Relaxed structures from a DFT study of an O vacancy near the interface of amorphous La2O3 on amorphous SiO2

They can include metastable forms and reference structures, such as a clean host or a free molecule. Learned potentials proposed many of the starting structures, and made any amorphous part.

A periodic cell (La36O123Si35, charge +1, net moment 1 μB), relaxed in r2SCAN:
194
Lattice="11 0 0 0 11 0 0 0 26.0342" pbc="T T T"
O 4.607 5.76 0.043
La 4.914 10.445 0.036
Si 1.388 3.881 0.055
O 5.776 8.086 0.264
O 0.962 8.187 0.357
La 1.365 0.851 0.464
O 7.434 10.853 0.563
La 8.744 2.966 0.734
O 9.998 0.442 0.8
O 2.766 3.339 0.802
O 0.152 3.304 0.935
La 10.353 6.417 0.851
O 3.039 10.439 1.095
La 2.829 7.013 1.361
O 6.111 3.235 1.513
O 8.796 4.979 2.133
La 7.285 8.97 2.372
O 5.406 10.551 2.409
O 0.924 6.067 2.558
O 9.554 8.316 2.573
La 6.48 5.295 2.749
O 8.637 2.038 2.838
O 4.112 5.703 2.935
O 1.346 0.911 2.955
La 10.08 0.033 3.274
La 2.734 3.803 3.256
La 6.383 1.521 3.374
O 2.711 8.29 3.373
La 3.193 10.6 3.467
O 6.433 7.476 3.937
O 4.052 2.19 4.102
La 9.701 3.909 4.122
La 0.236 7.579 4.166
O 7.933 10.307 4.28
O 6.986 4.022 4.526
O 1.037 3.667 4.824
La 4.04 7.131 4.918
O 10.175 1.66 5.031
O 0.296 9.836 4.97
O 10.069 5.764 5.586
O 6.291 1.382 5.732
La 1.321 1.506 5.725
O 3.586 4.943 5.673
La 7.495 8.529 5.938
O 2.998 10.689 6.048
La 5.318 3.444 6.138
O 1.822 7.352 6.069
La 8.445 1.037 6.377
La 1.406 5.118 6.699
O 5.324 8.21 6.7
La 1.324 9.389 7.066
O 7.428 10.298 7.479
O 8.738 3.06 7.617
O 1.571 2.784 7.692
La 8.777 5.58 7.698
O 8.917 7.908 7.731
La 4.936 10.514 7.67
O 10.634 0.246 7.925
O 6.24 5.002 7.96
O 5.006 2.054 8.316
O 10.872 5.135 8.546
O 2.97 9.524 8.699
La 4.916 6.868 8.838
La 10.579 2.553 9.102
O 2.838 5.543 9.059
La 9.132 9.807 9.138
La 7.001 3.02 9.27
La 3.185 3.07 9.37
O 5.698 9.006 9.514
O 8.699 1.372 10.083
O 8.45 4.745 10.087
La 0.916 5.936 10.366
O 0.127 8.767 10.467
O 1.044 3.656 10.694
La 2.155 9.991 10.73
O 2.501 1.276 10.816
O 5.806 6.521 11.125
O 8.447 9.777 11.429
O 6.512 2.777 11.609
O 4.018 3.865 11.62
La 6.282 8.839 11.628
La 7.889 5.291 12.136
La 8.256 1.074 12.268
O 5.801 0.032 12.437
Si 5.28 3.316 12.493
La 1.906 2.656 12.564
O 10.541 6.286 12.639
La 10.12 8.739 12.7
O 10.949 1.437 12.829
La 4.168 6.153 12.816
O 1.426 9.528 13.021
O 1.863 5.165 13.079
O 8.783 3.344 13.23
O 5.813 4.581 13.346
O 8.021 7.56 13.314
O 4.575 2.169 13.448
Si 4.977 0.596 13.682
Si 0.507 5.684 13.798
O 5.537 7.717 13.921
O 3.529 10.89 13.923
O 9.59 10.658 14.052
Si 10.669 0.816 14.311
Si 2.129 10.146 14.32
O 10.759 4.487 14.612
Si 7.009 7.755 14.582
Si 9.449 3.494 14.682
O 1.113 0.284 14.947
O 6 0.555 14.944
O 0.919 6.866 14.896
O 10.018 2.051 15.208
O 2.519 8.92 15.318
O 7.264 9.213 15.269
O 3.476 6.339 15.427
O 8.295 4.14 15.655
O 7.354 6.627 15.711
Si 2.207 7.393 15.735
Si 6.661 10.514 15.996
O 5.638 4.767 16.228
Si 7.238 5.155 16.366
Si 4.219 5.422 16.617
O 7.83 0.278 16.809
O 3.105 4.306 16.988
O 5.445 10.093 16.971
O 2.067 7.405 17.348
O 0.989 2.851 17.746
O 4.444 6.439 17.857
O 7.632 5.15 17.952
Si 8.308 1.115 18.096
O 9.916 1.304 18.133
O 7.591 2.567 18.173
Si 2.397 3.498 18.2
Si 3.291 7.438 18.433
Si 5.196 9.829 18.535
O 3.442 2.342 18.617
O 3.9 8.894 18.672
Si 10.772 2.523 18.773
O 9.779 3.805 18.922
Si 8.157 3.923 18.875
O 6.553 9.142 19.133
O 4.88 0.22 19.304
O 1.974 4.458 19.445
O 7.896 0.363 19.456
Si 3.794 1.296 19.798
O 2.771 6.898 19.835
Si 7.636 9.909 20.071
O 0.38 2.144 20.235
O 2.457 0.522 20.276
O 9.073 9.186 20.28
O 7.613 4.046 20.394
Si 2.498 5.493 20.566
O 4.411 2.179 21.015
Si 1.128 0.983 21.094
O 3.875 4.844 21.108
O 0.352 8.171 21.242
O 0.084 10.769 21.2
Si 10.289 9.382 21.357
O 6.859 10.121 21.463
O 1.495 5.885 21.789
Si 4.412 3.541 21.879
Si 7.464 3.8 21.977
Si 1.357 7.443 22.286
O 2.89 8.042 22.275
O 5.894 3.854 22.402
O 1.663 1.524 22.526
O 8.018 2.337 22.451
O 8.179 4.986 22.797
O 9.577 9.385 22.8
Si 6.323 10.065 22.945
O 4.771 9.657 23.149
O 3.506 3.334 23.212
Si 3.897 8.322 23.487
O 6.392 0.532 23.63
Si 2.473 2.17 23.772
O 4.939 7.148 23.845
O 0.844 7.743 23.789
O 7.192 9.002 23.796
Si 7.591 1.633 23.86
Si 8.777 8.679 23.983
O 9.02 7.102 24.065
Si 8.347 5.63 24.268
O 8.841 0.83 24.535
O 1.36 2.941 24.693
O 3.396 1.31 24.788
O 1.001 10.324 24.754
O 7.05 2.71 24.902
O 3.068 8.626 24.866
O 6.907 5.896 25.013
Si 1.361 8.807 24.967
O 9.276 4.838 25.275
Si 5.581 6.802 25.323
O 9.207 9.293 25.417
La 4.915 3.486 25.656
O 1.408 5.457 25.89
Si 8.871 10.836 25.866

A periodic cell (La36O123Si35, charge -1, net moment 1 μB), relaxed in r2SCAN:
194
Lattice="11 0 0 0 11 0 0 0 26.0342" pbc="T T T"
Si 1.386 3.915 0.03
O 4.627 5.682 0.05
La 4.917 10.481 0.098
O 5.793 8.005 0.347
O 0.972 8.193 0.358
La 1.43 0.874 0.487
O 7.496 10.824 0.621
O 10.05 0.455 0.784
La 8.76 3.004 0.769
O 2.738 3.346 0.788
O 0.152 3.354 0.917
La 10.391 6.419 0.886
O 3.01 10.331 1.12
La 2.887 7.062 1.346
O 6.298 3.369 1.517
O 8.859 4.984 2.186
La 7.301 8.964 2.406
O 9.591 8.268 2.543
O 5.418 10.457 2.5
O 1.009 6.08 2.555
La 6.508 5.372 2.719
O 1.359 0.93 2.942
O 8.62 2.01 2.863
O 4.136 5.729 2.925
La 6.306 1.577 3.235
La 2.691 3.879 3.24
La 10.1 0.031 3.259
O 2.729 8.283 3.389
La 3.195 10.571 3.473
O 6.44 7.493 3.982
O 4.018 2.267 4.117
La 9.618 3.903 4.206
La 0.258 7.566 4.167
O 8.035 10.21 4.346
O 6.989 4.104 4.521
O 1.002 3.705 4.816
La 4.052 7.131 4.933
O 0.375 9.833 4.908
O 10.209 1.631 5.022
O 6.319 1.415 5.593
O 3.572 4.948 5.635
O 10.026 5.804 5.596
La 1.368 1.531 5.656
La 7.506 8.481 5.969
La 5.316 3.443 6.083
O 1.816 7.357 6.08
O 3.014 10.696 6.051
La 8.418 0.997 6.301
La 1.424 5.12 6.72
O 5.318 8.186 6.721
La 1.313 9.414 7.055
O 7.414 10.295 7.462
O 8.735 3.049 7.551
O 1.58 2.745 7.66
La 8.777 5.584 7.724
La 4.929 10.468 7.677
O 8.942 7.909 7.768
O 10.612 0.215 7.906
O 6.235 4.98 7.97
O 5.029 2.014 8.254
O 10.874 5.103 8.538
O 2.98 9.444 8.66
O 2.826 5.425 8.944
La 4.865 6.862 8.884
La 10.573 2.529 9.041
La 9.116 9.814 9.149
La 6.999 3.004 9.22
La 3.197 3.001 9.336
O 5.737 9.006 9.504
O 8.703 1.364 10.057
O 8.469 4.698 10.063
La 0.961 5.878 10.373
O 0.102 8.742 10.489
O 1.08 3.579 10.66
La 2.207 9.861 10.736
O 2.6 1.196 10.829
O 5.864 6.505 11.112
O 8.44 9.8 11.449
O 6.502 2.769 11.567
O 4.018 3.866 11.591
La 6.239 8.83 11.63
La 7.875 5.303 12.091
La 8.259 1.082 12.245
O 5.844 0.042 12.506
La 1.952 2.577 12.527
Si 5.288 3.331 12.461
O 10.562 6.271 12.62
La 10.118 8.74 12.682
La 4.132 6.17 12.794
O 10.92 1.501 12.858
O 1.368 9.62 13.032
O 1.845 5.077 13.149
O 8.742 3.362 13.249
O 5.832 4.59 13.31
O 8.034 7.542 13.341
O 4.598 2.194 13.445
Si 4.97 0.619 13.704
Si 0.492 5.668 13.806
O 3.497 10.959 13.944
O 5.538 7.675 13.954
O 9.582 10.684 14.063
Si 10.644 0.855 14.325
Si 2.098 10.205 14.322
Si 7.01 7.742 14.59
Si 9.404 3.517 14.697
O 10.672 4.557 14.672
O 0.908 6.887 14.879
O 1.093 0.341 14.975
O 5.925 0.563 15.021
O 9.983 2.081 15.234
O 2.483 8.968 15.315
O 7.246 9.219 15.258
O 3.45 6.382 15.43
O 8.239 4.125 15.688
Si 2.181 7.436 15.718
O 7.36 6.647 15.76
Si 6.629 10.496 16.007
O 5.603 4.799 16.225
Si 7.207 5.166 16.379
Si 4.191 5.466 16.608
O 7.801 0.259 16.821
O 3.078 4.353 17.002
O 5.447 10.024 17.006
O 2.046 7.455 17.34
O 0.981 2.866 17.728
O 4.422 6.48 17.852
O 7.577 5.141 17.975
Si 8.293 1.105 18.09
O 9.901 1.309 18.099
O 7.566 2.551 18.186
Si 2.387 3.509 18.194
Si 3.258 7.46 18.434
O 3.438 2.345 18.577
Si 5.184 9.819 18.572
Si 10.752 2.532 18.735
O 3.874 8.905 18.733
O 9.758 3.813 18.875
Si 8.133 3.914 18.875
O 6.531 9.138 19.203
O 4.873 0.234 19.299
O 7.915 0.348 19.457
O 1.97 4.427 19.474
Si 3.785 1.317 19.778
O 2.72 6.884 19.815
Si 7.64 9.913 20.105
O 2.44 0.553 20.25
O 0.34 2.147 20.2
O 9.07 9.168 20.292
O 7.632 4.024 20.407
Si 2.488 5.489 20.577
O 4.4 2.211 20.98
Si 1.103 1.002 21.066
O 3.881 4.87 21.112
O 0.368 8.178 21.248
O 0.079 10.769 21.162
Si 10.294 9.381 21.363
O 6.897 10.173 21.503
O 1.481 5.881 21.794
Si 4.41 3.555 21.88
Si 7.474 3.774 21.993
Si 1.366 7.443 22.302
O 2.912 8.003 22.284
O 8.016 2.301 22.448
O 5.9 3.844 22.386
O 1.612 1.569 22.487
O 8.199 4.953 22.805
O 9.585 9.412 22.802
Si 6.326 10.082 22.975
O 4.78 9.639 23.112
O 3.493 3.33 23.191
Si 3.913 8.313 23.505
O 6.369 0.549 23.664
Si 2.433 2.188 23.749
O 0.84 7.764 23.789
O 7.205 9.028 23.821
Si 7.606 1.621 23.88
O 4.953 7.151 23.892
O 9.027 7.109 23.98
Si 8.791 8.687 23.984
Si 8.371 5.64 24.264
O 8.838 0.779 24.528
O 3.321 1.277 24.731
O 1.337 2.984 24.661
O 0.993 10.34 24.757
O 7.116 2.734 24.898
O 3.06 8.637 24.854
O 6.948 5.92 25.008
Si 1.362 8.827 24.976
O 9.313 4.876 25.277
Si 5.592 6.75 25.367
O 9.239 9.274 25.42
La 4.923 3.318 25.738
O 1.431 5.49 25.866
Si 8.91 10.821 25.886

A periodic cell (La36O123Si35), relaxed in r2SCAN:
194
Lattice="11 0 0 0 11 0 0 0 26.0342" pbc="T T T"
O 4.591 5.745 0.009
Si 1.383 3.88 0.062
La 4.91 10.43 0.059
O 5.756 8.073 0.255
O 0.96 8.186 0.36
La 1.36 0.853 0.473
O 7.428 10.838 0.56
La 8.739 2.966 0.743
O 9.994 0.429 0.792
O 2.755 3.331 0.813
O 0.143 3.296 0.926
La 10.346 6.417 0.881
O 3.031 10.44 1.094
La 2.83 6.997 1.373
O 6.122 3.223 1.505
O 8.795 4.963 2.143
La 7.28 8.946 2.386
O 5.399 10.524 2.408
O 0.924 6.054 2.569
O 9.548 8.267 2.553
O 8.635 2.023 2.821
La 6.48 5.278 2.761
O 1.326 0.893 2.935
O 4.113 5.686 2.911
La 10.075 0.013 3.271
La 2.73 3.782 3.299
La 6.385 1.495 3.383
O 2.727 8.278 3.374
La 3.175 10.603 3.484
O 6.433 7.45 3.935
O 4.07 2.147 4.053
La 9.684 3.889 4.155
La 0.226 7.549 4.193
O 7.925 10.278 4.264
O 6.995 4.006 4.524
O 1.023 3.625 4.859
La 4.043 7.115 4.92
O 10.146 1.631 5.007
O 0.287 9.806 4.958
O 3.587 4.891 5.601
O 10.053 5.761 5.581
O 6.304 1.38 5.722
La 1.26 1.466 5.796
La 7.495 8.513 5.958
O 2.966 10.683 6.032
O 1.83 7.325 6.066
La 5.336 3.439 6.153
La 8.46 1.026 6.405
La 1.444 5.085 6.735
O 5.318 8.206 6.679
La 1.31 9.355 7.08
O 7.428 10.281 7.473
O 8.767 3.073 7.579
O 1.554 2.754 7.727
La 8.802 5.589 7.724
O 8.97 7.923 7.711
La 4.933 10.491 7.664
O 10.616 0.255 7.843
O 6.267 4.969 7.955
O 5.018 2.027 8.288
O 10.903 5.152 8.558
O 2.975 9.51 8.655
O 2.855 5.436 8.938
La 4.89 6.87 8.908
La 10.564 2.61 9.143
La 9.149 9.812 9.146
La 7.009 3.007 9.247
La 3.2 3.006 9.388
O 5.735 9.005 9.488
O 8.703 1.352 10.051
O 8.523 4.652 10.069
La 1.016 5.932 10.384
O 0.129 8.767 10.455
O 1.1 3.634 10.705
La 2.213 9.905 10.744
O 2.604 1.233 10.882
O 5.925 6.496 11.098
O 8.456 9.79 11.432
O 6.511 2.757 11.572
O 4.039 3.886 11.619
La 6.259 8.822 11.618
La 7.914 5.307 12.097
La 8.258 1.071 12.253
O 5.832 0.032 12.472
Si 5.31 3.33 12.476
La 1.96 2.614 12.582
O 10.589 6.292 12.612
La 10.136 8.75 12.684
O 10.934 1.507 12.844
La 4.168 6.159 12.833
O 1.39 9.62 13.032
O 1.879 5.121 13.149
O 8.753 3.35 13.24
O 5.876 4.586 13.317
O 8.056 7.555 13.336
O 4.611 2.191 13.449
Si 4.991 0.614 13.693
Si 0.512 5.686 13.804
O 5.561 7.696 13.941
O 9.599 10.689 14.05
O 3.531 10.939 13.959
Si 10.662 0.861 14.313
Si 2.118 10.205 14.327
O 10.699 4.544 14.636
Si 7.033 7.754 14.588
Si 9.42 3.514 14.687
O 0.909 6.89 14.893
O 1.115 0.355 14.959
O 5.997 0.576 14.973
O 10.001 2.081 15.228
O 2.483 8.969 15.327
O 7.272 9.222 15.268
O 3.462 6.389 15.436
O 8.262 4.134 15.675
O 7.374 6.648 15.744
Si 2.186 7.436 15.73
Si 6.663 10.516 15.997
O 5.619 4.804 16.22
Si 7.224 5.17 16.37
Si 4.202 5.46 16.61
O 7.832 0.268 16.825
O 3.089 4.338 16.983
O 5.448 10.083 16.974
O 2.05 7.443 17.349
O 0.982 2.868 17.746
O 4.425 6.462 17.864
O 7.603 5.153 17.964
Si 8.306 1.118 18.1
O 9.915 1.311 18.141
O 7.585 2.566 18.174
Si 2.39 3.519 18.19
Si 3.272 7.462 18.432
Si 5.19 9.84 18.536
O 3.438 2.361 18.601
O 3.888 8.915 18.687
Si 10.765 2.539 18.771
O 9.767 3.817 18.916
Si 8.143 3.926 18.873
O 6.543 9.153 19.147
O 4.875 0.239 19.294
O 1.971 4.469 19.444
O 7.896 0.374 19.466
Si 3.787 1.317 19.783
O 2.75 6.915 19.833
Si 7.63 9.922 20.077
O 0.372 2.163 20.236
O 2.449 0.543 20.261
O 9.066 9.193 20.279
O 7.608 4.04 20.396
Si 2.491 5.509 20.564
O 4.401 2.2 20.999
Si 1.122 0.998 21.088
O 3.87 4.865 21.108
O 0.344 8.181 21.244
O 0.079 10.78 21.186
Si 10.282 9.394 21.356
O 6.858 10.139 21.47
O 1.483 5.892 21.785
Si 4.403 3.557 21.875
Si 7.458 3.793 21.979
Si 1.346 7.45 22.289
O 2.878 8.048 22.27
O 8.003 2.325 22.447
O 5.887 3.862 22.396
O 1.658 1.529 22.522
O 8.183 4.971 22.796
O 9.569 9.405 22.796
Si 6.312 10.072 22.948
O 4.76 9.66 23.131
O 3.494 3.342 23.201
Si 3.888 8.327 23.482
O 6.374 0.537 23.636
Si 2.468 2.177 23.772
O 4.933 7.153 23.828
O 0.836 7.745 23.791
O 7.184 9.007 23.792
Si 7.581 1.63 23.864
O 9.011 7.106 24.018
Si 8.77 8.682 23.972
Si 8.347 5.636 24.262
O 8.828 0.819 24.53
O 1.358 2.949 24.69
O 0.997 10.323 24.749
O 3.394 1.316 24.78
O 7.046 2.717 24.896
O 3.063 8.626 24.86
O 6.905 5.909 24.995
Si 1.356 8.807 24.973
O 9.272 4.856 25.278
Si 5.568 6.795 25.308
O 9.201 9.283 25.408
La 4.903 3.468 25.678
O 1.405 5.455 25.896
Si 8.863 10.826 25.865

A periodic cell (La36O123Si35, charge +1, net moment 1 μB), relaxed in r2SCAN:
194
Lattice="11 0 0 0 11 0 0 0 26.0342" pbc="T T T"
O 4.52 5.8 0.017
La 4.92 10.463 0.02
Si 1.355 3.887 0.082
O 5.727 8.107 0.268
O 0.917 8.201 0.307
La 1.341 0.834 0.447
O 7.407 10.846 0.561
O 9.964 0.454 0.815
La 8.713 2.985 0.778
O 2.732 3.348 0.834
O 0.111 3.3 0.943
La 10.33 6.444 0.887
O 3.031 10.391 1.062
La 2.798 7.112 1.359
O 6.019 3.3 1.577
O 8.774 5.003 2.177
O 5.397 10.624 2.429
La 7.272 9.044 2.466
O 0.893 6.13 2.592
O 9.557 8.416 2.637
La 6.457 5.366 2.795
O 1.287 0.877 2.9
O 8.567 2.039 2.882
O 4.112 5.838 2.945
La 10.071 0.062 3.285
La 2.754 3.958 3.26
La 6.324 1.609 3.438
O 2.635 8.332 3.382
La 3.176 10.61 3.432
O 6.421 7.542 4.021
La 9.706 3.969 4.172
La 0.247 7.641 4.238
O 3.838 2.228 4.251
O 7.938 10.311 4.388
O 6.87 4.011 4.523
O 1.055 3.777 4.809
O 10.219 1.743 5.021
La 4.024 7.279 4.978
O 0.343 9.929 5.051
La 1.406 1.612 5.586
O 9.994 5.83 5.612
O 3.642 5.086 5.685
O 6.24 1.373 5.783
O 3.211 10.431 5.905
La 7.496 8.502 6.056
La 5.291 3.497 6.22
O 1.802 7.47 6.164
La 8.467 1.002 6.356
La 1.506 5.181 6.791
O 5.354 8.161 6.858
La 1.414 9.605 7.087
O 1.644 2.781 7.581
O 8.722 3.045 7.581
O 7.443 10.317 7.608
La 4.958 10.622 7.572
O 10.6 0.295 7.792
La 8.814 5.566 7.767
O 8.84 7.881 7.876
O 6.324 4.951 7.975
O 5.093 2.042 8.314
O 10.919 5.055 8.589
O 2.835 10.887 8.697
O 2.824 5.699 8.906
La 4.915 6.705 8.883
La 10.61 2.558 8.975
La 9.32 9.834 9.152
La 7.042 2.966 9.299
La 3.09 2.321 9.408
O 4.875 9.001 9.762
O 8.87 1.357 10.056
O 8.467 4.666 10.148
La 1.104 5.744 10.425
O 0.288 8.838 10.451
O 1.142 3.436 10.679
La 2.698 9.851 10.82
O 5.958 6.531 11.146
O 2.605 1.06 11.265
O 8.443 9.769 11.358
O 4.104 3.682 11.479
O 6.466 2.277 11.558
La 6.271 8.817 11.617
La 8.491 1.091 12.239
La 8.013 5.348 12.169
Si 5.321 3.064 12.372
O 4.806 10.473 12.413
O 10.594 6.238 12.636
La 10.29 8.755 12.591
La 1.927 2.588 12.706
La 4.312 5.971 12.849
O 10.972 1.373 13.006
O 5.958 4.341 13.15
O 1.918 5.106 13.068
O 1.553 9.61 13.08
O 8.819 3.33 13.223
O 8.153 7.63 13.304
O 4.563 2.023 13.407
Si 4.711 0.411 13.701
Si 0.55 5.61 13.789
O 5.665 7.637 13.875
O 9.489 10.595 14.019
Si 10.579 0.701 14.442
O 3.337 0.122 14.511
Si 2.049 10.124 14.515
O 6.099 0.28 14.58
O 10.823 4.374 14.578
Si 7.127 7.73 14.567
Si 9.471 3.431 14.689
O 0.934 6.759 14.913
O 0.866 0.034 15.206
O 9.93 1.977 15.275
O 3.516 6.272 15.4
O 2.502 8.821 15.384
O 7.32 9.102 15.414
O 7.463 6.537 15.625
O 8.344 4.081 15.676
Si 2.219 7.286 15.746
Si 6.699 10.503 15.887
O 5.682 4.733 16.147
Si 7.282 5.111 16.342
Si 4.263 5.359 16.59
O 7.816 0.392 16.656
O 5.46 10.263 16.9
O 3.159 4.231 16.953
O 2.091 7.234 17.36
O 0.979 2.863 17.722
O 4.506 6.369 17.829
O 7.624 5.152 17.938
Si 8.283 1.138 18.01
O 9.893 1.316 18.111
O 7.571 2.586 18.164
Si 2.391 3.5 18.182
Si 3.353 7.383 18.388
Si 5.182 9.858 18.433
O 3.913 8.875 18.467
O 3.398 2.344 18.674
Si 10.76 2.53 18.748
O 9.771 3.812 18.907
Si 8.15 3.932 18.873
O 6.514 9.136 19.058
O 4.816 0.185 19.287
O 7.837 0.334 19.329
O 1.967 4.539 19.361
Si 3.756 1.266 19.821
O 2.914 6.917 19.844
Si 7.594 9.905 20.002
O 0.383 2.161 20.208
O 9.04 9.204 20.239
O 2.42 0.494 20.305
O 7.621 4.064 20.399
Si 2.52 5.512 20.525
O 4.401 2.118 21.047
Si 1.091 0.997 21.099
O 3.843 4.777 21.079
O 0.345 8.215 21.187
O 0.015 10.81 21.202
Si 10.251 9.399 21.324
O 6.829 10.133 21.403
O 1.495 5.927 21.721
Si 4.395 3.502 21.879
Si 7.451 3.824 21.983
Si 1.347 7.48 22.231
O 2.874 8.086 22.239
O 5.876 3.847 22.385
O 1.622 1.554 22.529
O 8.022 2.377 22.482
O 8.135 5.017 22.818
O 9.547 9.357 22.768
Si 6.308 10.093 22.896
O 4.754 9.692 23.116
O 3.496 3.329 23.222
Si 3.876 8.359 23.456
O 6.385 0.557 23.585
O 0.821 7.756 23.735
Si 2.445 2.181 23.78
O 4.92 7.189 23.828
O 7.167 9.036 23.765
Si 7.569 1.658 23.875
Si 8.746 8.693 23.972
O 8.968 7.117 24.102
Si 8.295 5.647 24.298
O 8.818 0.857 24.551
O 1.345 2.963 24.708
O 0.959 10.338 24.716
O 3.36 1.31 24.794
O 3.032 8.651 24.826
O 7.001 2.702 24.94
Si 1.326 8.819 24.918
O 6.843 5.898 25.03
O 9.216 4.856 25.314
Si 5.525 6.829 25.32
O 9.191 9.319 25.395
La 4.872 3.528 25.681
O 1.366 5.466 25.938
Si 8.845 10.849 25.869

A periodic cell (La36O123Si35, charge +2), relaxed in HSE06:
194
Lattice="11 0 0 0 11 0 0 0 26.0342" pbc="T T T"
La 4.956 10.454 0.115
O 4.726 5.78 0.234
O 5.781 8.15 0.317
La 1.366 0.906 0.352
O 0.971 8.171 0.353
O 2.735 3.385 0.713
O 7.462 10.838 0.667
O 10.019 0.45 0.841
La 8.765 3.018 0.768
O 0.157 3.346 0.88
La 10.31 6.457 0.879
O 3.022 10.529 1.062
La 2.791 7.006 1.37
O 5.963 3.192 1.545
O 8.714 4.931 2.202
O 9.52 8.16 2.498
La 7.335 8.982 2.498
O 5.363 10.614 2.487
O 0.917 6.083 2.558
La 6.305 5.285 2.674
O 1.376 1.146 2.893
O 8.587 2.055 2.881
La 2.309 3.886 3.105
O 3.961 5.588 3.157
La 10.18 0.173 3.286
La 6.431 1.554 3.343
O 2.753 8.277 3.304
La 3.017 10.542 3.398
O 6.355 7.471 3.951
La 0.163 7.572 4.189
La 9.399 4.036 4.322
O 6.818 3.954 4.423
O 8.103 10.207 4.404
O 3.472 2.694 4.699
O 0.554 9.842 4.692
O 0.847 4.049 4.937
La 4.091 7.236 4.939
O 10.221 1.749 5.011
O 9.434 6.142 5.561
O 6.251 1.324 5.679
La 1.424 1.786 5.656
O 3.092 10.793 5.87
La 5.24 3.49 6.097
O 1.722 7.415 6.091
La 7.546 8.41 6.062
La 8.553 0.931 6.378
O 3.984 5.495 6.468
O 5.386 8.2 6.805
La 1.632 5.217 6.914
La 1.471 9.554 6.971
La 4.974 10.779 7.292
O 8.783 3.053 7.495
O 7.385 10.358 7.621
O 10.577 10.894 7.611
O 1.529 2.808 7.739
La 8.821 5.619 7.836
O 6.375 4.86 8.08
O 8.598 7.859 8.07
O 5.004 2.047 8.203
O 10.998 5.322 8.607
La 4.867 6.481 8.593
O 3.196 9.818 8.637
O 2.93 5.307 9.047
La 7.077 2.838 9.165
La 10.575 2.872 9.193
La 9.288 9.805 9.185
La 3.163 2.831 9.429
O 8.945 1.32 10.014
O 8.632 4.415 10.109
La 1.233 6.019 10.54
O 0.213 8.824 10.55
O 1.122 3.666 10.754
La 2.469 9.798 10.843
O 2.482 1.19 10.921
O 6.133 6.704 11.02
O 3.147 7.431 11.217
O 8.402 9.806 11.448
O 6.516 2.431 11.472
O 4.103 3.774 11.53
La 6.402 8.763 11.858
La 8.017 5.313 12.053
La 8.536 1.175 12.211
O 4.834 10.494 12.28
Si 5.376 3.166 12.351
La 1.97 2.599 12.612
O 10.609 6.296 12.623
La 4.215 6.116 12.728
La 10.229 8.78 12.699
O 10.989 1.49 12.999
O 5.993 4.464 13.082
O 1.894 5.112 13.122
O 1.438 9.691 13.099
O 8.8 3.387 13.232
O 4.661 2.034 13.318
O 8.121 7.606 13.346
Si 4.737 0.416 13.59
Si 0.53 5.662 13.808
O 5.677 7.683 13.913
O 9.511 10.711 13.996
O 3.316 0.182 14.339
Si 10.596 0.815 14.435
O 6.072 0.2 14.524
Si 2.021 10.208 14.496
O 10.729 4.51 14.632
Si 7.124 7.715 14.644
Si 9.429 3.511 14.709
O 0.924 6.862 14.879
O 0.887 0.157 15.202
O 9.932 2.067 15.269
O 2.501 8.911 15.347
O 3.492 6.357 15.376
O 7.366 9.119 15.419
O 8.265 4.09 15.689
O 7.447 6.562 15.718
Si 2.208 7.376 15.723
Si 6.686 10.503 15.875
O 5.629 4.783 16.151
Si 7.227 5.116 16.386
O 7.77 0.441 16.627
Si 4.214 5.433 16.572
O 3.103 4.317 16.935
O 5.464 10.228 16.89
O 2.067 7.342 17.332
O 0.956 2.921 17.709
O 4.459 6.439 17.811
Si 8.274 1.142 17.996
O 7.565 5.131 17.977
O 9.88 1.349 18.055
O 7.543 2.571 18.207
Si 2.375 3.542 18.159
Si 3.315 7.451 18.381
Si 5.185 9.882 18.44
O 3.896 8.93 18.501
O 3.395 2.37 18.583
Si 10.74 2.552 18.719
O 9.742 3.822 18.904
Si 8.123 3.92 18.901
O 6.498 9.149 19.087
O 4.844 0.245 19.241
O 7.892 0.291 19.3
O 1.994 4.532 19.39
Si 3.769 1.322 19.751
O 2.848 6.96 19.819
Si 7.605 9.897 20.017
O 2.442 0.545 20.247
O 0.359 2.155 20.168
O 9.038 9.176 20.285
O 7.623 4.048 20.433
Si 2.535 5.547 20.52
Si 1.1 1.002 21.037
O 4.4 2.205 20.962
O 3.903 4.873 21.055
O 0.053 10.792 21.141
O 0.371 8.209 21.232
Si 10.28 9.397 21.329
O 6.841 10.172 21.414
O 1.527 5.929 21.741
Si 4.41 3.564 21.825
Si 7.457 3.821 22.012
Si 1.381 7.474 22.267
O 2.919 8.054 22.294
O 5.879 3.847 22.404
O 1.62 1.553 22.474
O 8.021 2.377 22.527
O 8.142 5.022 22.834
O 9.611 9.411 22.793
Si 6.346 10.066 22.912
O 3.476 3.379 23.143
O 4.809 9.635 23.164
Si 3.904 8.332 23.521
O 6.428 0.511 23.647
Si 2.441 2.225 23.693
O 7.223 8.984 23.728
O 0.869 7.757 23.774
Si 7.58 1.648 23.913
O 4.888 7.129 23.958
Si 8.805 8.705 23.966
O 9.063 7.13 24.084
Si 8.351 5.681 24.288
O 8.83 0.884 24.627
O 1.318 3.004 24.604
O 3.349 1.384 24.733
O 0.973 10.316 24.769
O 3.066 8.67 24.884
O 7.002 2.694 24.97
Si 1.363 8.806 24.965
O 6.934 5.981 25.054
O 9.246 4.871 25.312
Si 5.602 6.845 25.409
O 9.193 9.332 25.405
La 4.869 3.495 25.621
O 1.395 5.504 25.872
Si 8.873 10.85 25.921
Si 1.359 3.928 25.993
